First-principles data

crystal; symmetry; system; method; remark; result
WMoSe2Te2; P-6m2; -0.75% biaxial strain in the (0001) plane; r²SCAN+D3(BJ); -; "orientationally averaged effective hole mass (harmonic average) 0.634 m_e; E_strain 1.670 meV/atom; average in-plane normal stress (+ tensile, − compressive) -1.486 GPa"
trigonal MgCdZnO3 (magnesium cadmium zinc oxide); P3m1; -; PBEsol; doubtful; orientationally averaged effective hole mass (harmonic average) 1.070 m_e
monoclinic Y6AlN7 (yttrium aluminum nitride); C2/m; -; PBE; -; "orientationally averaged effective hole mass (harmonic average) 0.396 m_e; Hill-averaged shear modulus G_H 104.6 GPa; Young's modulus (Voigt–Reuss–Hill average) 257.0 GPa; ν_H 0.229; longitudinal wave speed c_L in a polycrystal 7.308 km s⁻¹"
tetragonal Ca2AlTaO6 (calcium aluminum tantalum oxide); I4/m; -; LDA; doubtful; orientationally averaged effective hole mass (harmonic average) 1.971 m_e
trigonal Mg1 Se3 Te3 Zn5; P3m1; -; PBE+D3(BJ); -; orientationally averaged effective hole mass (harmonic average) 0.230 m_e
monoclinic Sc3InAl2N6 (scandium indium aluminum nitride); C2; -2% uniaxial strain parallel to [001]; PBEsol; -; "orientationally averaged effective hole mass (harmonic average) 0.519 m_e; E_strain 5.286 meV/atom; uniaxial stress σ (positive in tension) -7.982 GPa"
H2 Mg1 O2; -; sheet; PBEsol+U; -; orientationally averaged effective hole mass (harmonic average) 1.082 m_e
Al2InGaO6; R3; at 2 GPa; LAK; doubtful; orientationally averaged effective hole mass (harmonic average) 1.986 m_e
half-Heusler TiPtGe; -; (001) plane strained biaxially by +1.6%, remaining dimensions unchanged; GLLB-SC; -; orientationally averaged effective hole mass (harmonic average) 0.593 m_e
trigonal As3 Ga4 P1; P3m1; P = 3 GPa; PW91; -; orientationally averaged effective hole mass (harmonic average) 0.120 m_e
ZrTi3O8; C222; +2.4% biaxial strain in the (010) plane; r²SCAN; doubtful; orientationally averaged effective hole mass (harmonic average) 2.089 m_e
GeSi3O8; C2/m; -; PBE+D3(BJ); -; orientationally averaged effective hole mass (harmonic average) 1.253 m_e
rhombohedral HfZr4O10 (hafnium zirconium oxide); R-3m; -; PBE; -; orientationally averaged effective hole mass (harmonic average) 0.716 m_e
SrPbHfTiO6; Pmmm; +1.5% biaxial strain in the (001) plane; LDA; -; orientationally averaged effective hole mass (harmonic average) 0.481 m_e
orthorhombic Ba1 Hf1 O6 Sr1 Zr1; Pmmm; +0.5% uniaxial strain parallel to [001]; r²SCAN; doubtful; orientationally averaged effective hole mass (harmonic average) 1.298 m_e
Cu2PbO2; C2/c; +1.12% shear strain between [001] and [010]; mBJ; doubtful; orientationally averaged effective hole mass (harmonic average) 2.270 m_e